Computed values

CdHgZn2Te4 (P-42m); DFT (PBEsol) (remark: doubtful); average lattice thermal conductivity at 300 K 2.632 W/m·K; κ_lat ⊥ c at 300 K 2.727 W/m·K; lattice thermal conductivity κ_L along c at 300 K 2.442 W/m·K; mean phonon thermal conductivity κ_ph at 300 K, excluding phonon-isotope scattering 2.660 W/m·K
TaO2 (tantalum(IV) oxide) (P-3m1); LDA+SOC; average DOS within approximately ±0.2 eV of the Fermi level 0.666 states/eV per atom; Fermi-surface average of v_F 3.246 10⁵ m/s